First-principles data

Within PW91, TaNbV₂O₁₀ (Amm2) is found to have a directionally averaged hole effective mass (harmonic mean) of 1.771 m0. ZrO2 (Pca21) (-3% uniaxial strain along [010]) was studied in rigid-ion Morse (force field), where its E_strain equals 13.08 meV/atom and its axial stress under uniaxial loading (tensile positive) equals -11.97 GPa. Within DFT (PBE), SiC (Imm2) ((001) in-plane biaxial strain of -4.5%, no out-of-plane cell relaxation) is found to have an E_strain of 67.05 meV/atom and an average in-plane stress (tensile positive) of -23.16 GPa. SiSn (Cm) (+3% (001) biaxial strain) was studied in DFT (PBEsol), where its a equals 17.23 Å, its lattice parameter b equals 4.697 Å, its c-axis lattice parameter equals 8.441 Å, its ρ equals 5.650 g/cc, its ⟨d_NN⟩ equals 2.669 Å and its minimum distance from Si to its nearest neighbors equals 2.469 Å.